Simulation summary

We ran r2SCAN on N6 Ti2 W3 (space group P6_3/mcm) and found that its compression modulus is 286 GPa.
When As2 Mo1 S1 (space group P-1) is calculated with r2SCAN, the compression modulus is 62 GPa.
We ran r2SCAN on Al3 C4 La1 Si1 (space group I4/m) and found that its compression modulus is 166 GPa.
When Li3VO4 (space group I-42m) is calculated with r2SCAN+U, the compression modulus is 71 GPa.
When F35 K16 Mg9 N1 Sr2 (space group Imm2) is calculated with r2SCAN+rVV10, the compression modulus is 58 GPa.
We ran r2SCAN on Bi2 Na3 O6 (space group P2/c) and found that its compression modulus is 64 GPa.
When H9 N5 O17 (space group P6_3) is calculated with r2SCAN+rVV10, the compression modulus is 17 GPa.
When Co1 Ni2 (space group R-3m) is calculated with r2SCAN, the compression modulus is 220 GPa.
When Hg1 In2 P4 Sn1 (space group I-4) is calculated with PBEsol, the compression modulus is 66 GPa.
We ran r2SCAN on Ir3 Pt2 Re1 (space group P2/m) and found that its compression modulus is 337 GPa.
When Ca24 Mg7 O32 Pt1 (space group Fmmm) is calculated with r2SCAN, the compression modulus is 122 GPa.
When Al2 Fe1 Ga1 Mn2 (space group C2/m) is calculated with r2SCAN, the compression modulus is 112 GPa.
We ran r2SCAN on Co1 Fe1 P2 (space group P2_1/m) and found that its compression modulus is 215 GPa.
When ThSiN (space group R-3m) is calculated with r2SCAN, the compression modulus is 106 GPa.
When La3WO6Cl3 (space group P63/m) is calculated with r2SCAN+rVV10, the compression modulus is 105 GPa.
When B1 F3 O3 Zn3 (space group P6_3/m) is calculated with r2SCAN, the compression modulus is 125 GPa.
We ran r2SCAN on Al6 O12 Te1 (space group R-3) and found that its compression modulus is 235 GPa.
We ran r2SCAN+rVV10 on N4 Ta1 Ti3 (space group Pm-3m) and found that its compression modulus is 319 GPa.
When Ir3 P3 Pt5 (space group I4_1md) is calculated with PBEsol, the compression modulus is 269 GPa.
We ran r2SCAN on Au4 Hf3 Sn4 (space group Cm) and found that its compression modulus is 106 GPa.
We ran r2SCAN+rVV10 on ordered CdSiSb0.5As1.5 (space group Pc) and found that its compression modulus is 65 GPa.
When Ca2 O10 Pb1 Si2 Ti1 (space group P-1) is calculated with r2SCAN, the compression modulus is 125 GPa.
When Al1 B4 Mn5 (space group Pmmm) is calculated with r2SCAN, the compression modulus is 139 GPa.
We ran r2SCAN on In17RuMo2SbO36 (space group P1) and found that its compression modulus is 168 GPa.